First-principles data

We ran AM05 on Lu substituting for Y in Y2IrPdC [P4/mmm] (1 in 12) and found that its density of states within about 0.4 eV of the Fermi energy is 0.418 states/eV per atom.
We ran rVV10 on a substitutional Mg impurity at the Ti site (MgTi) in TiS$_2$ [P$\bar{3}$m1] (on 1 of 9 sublattice sites) and found that its density of states within about 0.4 eV of the Fermi energy is 0.301 states/eV per atom.
When a substitutional Ti impurity at the vanadium site (Ti$_{\mathrm{V}}$) in A15 V$_3$Pd [Pm$\bar{3}$n] (on 1 of 24 sublattice sites) is calculated with rMS-RPBEl, the density of states within about 0.4 eV of the Fermi energy is 1.248 states/eV per atom.
We ran DFT (PBEsol) on Ti$_3$FePd$_{12}$ [P$\bar{6}$m2] and found that its density of states within about 0.4 eV of the Fermi energy is 0.577 states/eV per atom, its spin polarisation of the electronic states near the Fermi level is -16.47 % and its max. atomic spin moment m$_s$ is 3.453 Bohr magnetons.
We ran DFT (LDA) on a substitutional P impurity at the C site (PC) (site 3 of 8) in ordered Ta$_{0.5}$Nb$_{0.5}$C [R3m] (12.5% P substitution) and found that its density of states within about 0.4 eV of the Fermi energy is 0.369 states/eV per atom.
We ran vdW-DF2 on MgNi$_2$O$_4$ [C2/m] (remark: doubtful: the average over energy may be far from the value at the Fermi level itself, and can even change the other way) and found that its density of states within about 0.4 eV of the Fermi energy is 0.355 states/eV per atom.
We ran DFT (PBEsol) on the neutral Ru vacancy (VRu) in YRuIn$_5$ [P4/mmm] (28 atoms/cell) and found that its density of states within about 0.4 eV of the Fermi energy is 0.387 states/eV per atom.
We ran hybrid DFT (HSE06) on V substituting for Ti in Ti4As3 [I-43d] (1 in 16) and found that its density of states within about 0.4 eV of the Fermi energy is 0.567 states/eV per atom.
We ran HISS on the neutral Sn vacancy (VSn) (site 4 of 4) in ordered Sn$_{0.4}$Ge$_{0.6}$ [Cm] (30 atoms/cell) and found that its density of states within about 0.4 eV of the Fermi energy is 0.173 states/eV per atom.
We ran DFT (PBEsol) on a neutral Y vacancy (site 3 of 3) in CaY3Ag4 [P4/mmm] (32-atom cell) and found that its density of states within about 0.4 eV of the Fermi energy is 0.748 states/eV per atom.
When a substitutional Ta impurity at the vanadium site (Ta$_{\mathrm{V}}$) (site 3 of 3) in V$_{10}$Si$_6$C [P$\bar{3}$1m] (on 1 of 20 sublattice sites) is calculated with DFT (PBEsol), the density of states within about 0.4 eV of the Fermi energy is 0.681 states/eV per atom.
When a substitutional Si impurity at the As site (SiAs) (next to 1 As) in ordered In$_{0.5}$Al$_{0.5}$As [Amm2] (on 1 of 18 sublattice sites) is calculated with DFT (PBEsol), the density of states within about 0.4 eV of the Fermi energy is 0.301 states/eV per atom.